Computed values

| formula | symmetry | system | experiment | method | remark | result |
|---|---|---|---|---|---|---|
| GeMg₂O₄ | Cmc2₁ | on the lattice of Mg2SiO4 | - | DFT (r2SCAN) | doubtful | hole mass (harmonic mean over directions) 1.369 m_e |
| Y3Mn3Zn2N2 | R-3m | - | - | DFT (r2SCAN) | - | formation energy -0.53 eV per atom |
| BCo₃ | I4̄2m | - | BCo3 (Fe3C type, Pnma): saturation moment per atom 0.833 μB | SOGGA | - | magnetic moment 0.82 μB per atom |
| Co₉Cu₅ | Amm2 | - | - | DFT (PBEsol) | - | density of states within about 0.4 eV of the Fermi level 0.956 states/eV per atom; spin polarisation near the Fermi level -61.02 %; largest spin moment on one atom 1.584 μB |
| Ga₂N₄ScY | R3m | - | - | DFT (r2SCAN) | - | electron effective mass 0.34 electron masses |
| Ag₂S₄ScTl | I4̄ | - | - | DFT (r2SCAN) | - | volume 24.9 Å³ per atom |
| CuGaO2 | Pm | - | CuGaO2 (R-3m): density 6.034 g/cm³ (X-ray) | DFT (PBEsol) | - | density 5.949 g/cm³; mean distance to the nearest neighbour 1.886 Å; lattice constant a 5.401 Å; lattice constant b 6.671 Å; lattice constant c 5.406 Å; β of the conventional cell 108.7 ° |
| CsNaBr2 | P4/nmm | -0.75% biaxial strain in the (001) plane | - | hybrid DFT (HSE06) | - | calculated band gap 5.05 eV |
| ordered Cd₀.₇₅Zn₀.₂₅S₀.₅Te₀.₅ | R3m | +0.5% biaxial strain in the (0001) plane | - | PET-MAD-S 1.6 (machine-learned potential) | - | energy relative to the unstrained cell 0.385 meV/atom; mean in-plane stress, positive in tension 0.431 GPa |
| In₂Ni₃PtZr₂ | P4̄m2 | - | - | hybrid DFT (HSE06) | - | bulk modulus 157 GPa |
| LaMnNSi | P4/nmm | no spin | - | DFT (PBEsol) | - | volume 15.1 Å³ per atom |
| As₂Ba₃Cr₂O₅Sc₂ | I4/mmm | - | - | OFR2 | - | magnetic moment 0.00 μB per atom |
| CoH₄K₂O₁₀Se₂ | P1̄ | on the lattice of K2H4CoS2O10 | - | hybrid DFT (HSE06) | - | magnetic moment 0.16 μB per atom |
| ordered In₀.₂₅Ga₀.₅Al₀.₂₅Sb | Aem2 | - | - | optPBE-vdW | - | reflectance at 589 nm 42.84 %; refractive index at 589 nm 3.624; extinction coefficient at 589 nm 1.995; refractive index at 193 nm 0.726; extinction coefficient at 193 nm 2.040 |
| HfSe₄Ta₂ | C2/m | - | - | DFT (r2SCAN) | - | density of states within about 0.2 eV of the Fermi level 0.550 states/eV per atom |
| Ag₇Au₃ | C2/m | - | - | DFT (r2SCAN) | - | elastic Debye temperature 200.1 K |
| C54-Si₂Ti | - | +2.25% shear strain between [100] and [001] | unstrained Si2Ti (face-centred orthorhombic, Fddd): band gap 0 eV (a metal, no gap) | DFT (r2SCAN) | - | calculated band gap 0.00 eV |
| Ge2Bi2S5 | - | sheet, on the lattice of Ge2Bi2Se5 | - | DFT (PBEsol) | doubtful: the gap is so narrow that the bands may be inverted | hole mass (harmonic mean over directions) 0.737 m_e |
| PuTl₃ | Pm3̄m | +3% biaxial strain in the (111) plane | - | CHGNet 0.3.0 (machine-learned potential) | - | volume 29.3 Å³ per atom |
| Au₂GaSn₂ | Cmc2₁ | - | - | v2-sregTM | - | density of states within about 0.2 eV of the Fermi level 0.257 states/eV per atom |
| InNaSe₂ | I4̄2d | - | - | SCAN0 | - | calculated band gap 3.24 eV |
| C₄H₂₀B₄Cl₂N₂O₆ | P1̄ | - | - | rVV10 | doubtful | hole mass (harmonic mean over directions) 6.998 m_e |
| BaLi₄Sb₂ | R3̄m | - | - | AM05 | - | hole mass (harmonic mean over directions) 0.319 m_e |
| AgCu₂InSe₄Ti | P4̄2m | - | - | vdW-DF-cx | - | calculated band gap 1.18 eV |